polar orthorhombic (Pca21) ZrO2 with Nd on 12.5% of the cation sites and compensating vacancies on 3.12% of the O sites, stress-free, one quasi-random Zr28Nd4O62 cell, single domain, axis 1 the long one and 3 along the polarization as counted from fluorite; r2SCAN+rVV10 (remark: not checked against measurements; the polar phase is strongly distorted); stress-form piezoelectric constant (e33) 0.02 C/m2; stress-form piezoelectric constant (e31) 0.13 C/m2; stress-form piezoelectric constant (e32) -0.57 C/m2; stress-form piezoelectric constant (e15) 0.24 C/m2; stress-form piezoelectric constant (e24) 0.87 C/m2
wz-ZnO with a cation-site Mg concentration of 66.7%, single-domain (0001) epitaxial film, -2% biaxial strain, alloy modeled by one Mg32Zn16O48 SQS; r2SCAN+rVV10 (remark: not checked against measurements); stress-form piezoelectric constant (e33) 1.29 C/m2; stress-form piezoelectric constant (e31) -0.72 C/m2; stress-form piezoelectric constant (e15) -0.55 C/m2; effective thin-film piezoelectric coefficient e31,f -1.35 C/m2